DFT results

| Compound | Case | Theory | Remark | Shift of the vacuum level by the adsorbate (relative to the adsorbate-free surface) [eV] |
|---|---|---|---|---|
| α-cristobalite SiO$_2$ (101) with silanol number α$_{OH}$ = 4.9 nm⁻² (single silanols) | reacted Zr(NEt2)4 (turned into C16H42N4Zr (with H2 from the slab, on O)), surface coverage 0.61 nm⁻² | r2SCAN on r2SCAN+rVV10 geometries | other products may be lower | -1.44 |
| ($\bar{1}$11)-oriented monoclinic HfO$_2$ after surface hydroxylation (2.3 × 10¹⁴ terminal and 2.3 × 10¹⁴ bridging OH groups/cm²) | adsorbed product of the step O-Hf(C5H5)(NMe2)2* + O3 → O-Hf(C5H5)(NMe2)(NMeCH2-OOOH)* (earlier: HfCp(NMe2)3 binds at O-H and loses NMe2 as HNMe2), surface coverage 0.76 nm⁻² | r2SCAN on r2SCAN+rVV10 geometries | the product may have lower forms | -0.49 |
| hydroxyl-covered (0001) face of alpha-Al$_2$O$_3$ bearing 15.3 bridged OH groups per square nanometre | adsorbed product of the step O-H* + ZrCl4 → O-ZrCl3* + HCl, surface coverage 0.73 nm⁻² | r2SCAN on r2SCAN+rVV10 geometries | the product may have lower forms | 1.55 |